With DFT (PBEsol), we obtain for ordered Ta0.6Nb0.4Ru in P4/mmm a volume per atom of 15.5 Å^3/atom.
With PET-OMat-S (machine-learned potential), we obtain for PbGaTi6 in P-6m2 (+2% uniaxial deformation along [11-20]) a volume per atom of 17.6 Å^3/atom.